r2SCAN+rVV10 run on gadolinium oxide bromide (space group No. 166) finished: area-normalized exfoliation energy = 13.9 meV Å⁻²
rev-vdW-DF2 run on calcium lead iodide (CaPb2I6) (space group No. 119), (001)-oriented surface finished: surface energy γ = 0.05 J/m2
r2SCAN+rVV10 run on Li4TlSbO6 (space group No. 12) finished: crystallographic density Dx = 6.21 g cm⁻³, decomposition energy ΔEd (compound minus competing phases) = 15 meV per atom, cohesive energy = 4.20 eV per atom
DFT (r2SCAN) run on Ir-Ga-Sn compound IrGaSn (space group No. 166) finished: average volume per atom = 19.3 A^3/atom
r2SCAN+rVV10 run on Ca2ZnO2Br2 (space group No. 139) finished: magnetic moment = 0.00 μ_B/atom
r2SCAN+rVV10 run on LaSnTe3 (space group P4/nmm) finished: crystallographic density Dx = 6.65 g cm⁻³, cohesive energy = 4.11 eV per atom, D(EF) = 0.176 per eV per atom
DFT-PBE run on KMo2P2 (space group I4/mmm) finished: average volume per atom = 21.3 A^3/atom
r2SCAN+D4 run on AcBi2O4I (space group No. 123) finished: magnetic moment = 0.00 μ_B/atom
DFT-PBE run on Si–NH–Si dimer capped with H3C on the left and H on the right and strained by +1.5% finished: strain plus steric repulsion energy = 0.26 eV per dimer, ionization energy EI = 3.54 eV
HSE (33% exact exchange) run on Na-doped SnS (10^20.3 cm⁻³) grown at 700 °C with an anion share of 1 finished: acceptor ionization energy = 0.00140 eV
DFT (r2SCAN) run on Mg-Pt-Bi compound MgPtBi (space group No. 216) finished: average volume per atom = 22.5 A^3/atom
DFT (r2SCAN) run on platinum silicide (PtSi53) (space group No. 216), (110)-oriented surface finished: work function φ = 4.83 eV
DFT (r2SCAN) run on chalcopyrite BeSiAs2 (space group No. 122) finished: calculated E_gap = 1.32 eV
DFT (r2SCAN) run on Zr3Be4 (space group Immm) finished: crystallographic density Dx = 4.86 g cm⁻³, decomposition energy ΔEd (compound minus competing phases) = 48 meV per atom, cohesive energy = 4.74 eV per atom, D(EF) = 0.58 per eV per atom
RPBE run on Pt on Ru(0001) at 250 °C and 10000 Pa with −2% applied strain (remark: counted from water less hydrogen) finished: O adsorbate energy = 2.40 eV
DFT-PBE run on osmium aluminum boride (Os2AlB2) (space group No. 139), (001)-oriented surface finished: work function φ = 4.22 eV